First-principles data

Ba3Cl2Sn, thin (010)-oriented layer, about 10 Å thick (on the ordered crystal's own axes), with Ca for the outermost Ba
functional: HSE06
electron affinity: 2.7 eV